low-cristobalite SiO2(101) with surface fluorine at an areal density of 4.9 nm⁻², Cl atom (bonded to Zr; one of 4 alike) of intact adsorbed ZrCl4, coverage 0.61 per nm²
functional: r2SCAN+rVV10
Cl–Zr bond length: 2.32 Å
z coordinate relative to the highest non-hydrogen atom of the slab without adsorbate: 4.2 Å

silicon (100) surface in the 2×1 reconstruction with one chlorine atom bonded to each dimer atom, surface Cl atom (bonded to Zr of the adsorbate; 0.2 Å above the adsorbate-free surface's top heavy atom) beside reacted Zr(NMe2)4 (split into C6H18ClN3Zr (with Cl from the slab, with no bond to the surface) and C2H6N (on Si)), coverage 0.85 per nm²
functional: r2SCAN+rVV10
remark: other products may be lower
bond length between surface Cl and adsorbate Zr: 2.54 Å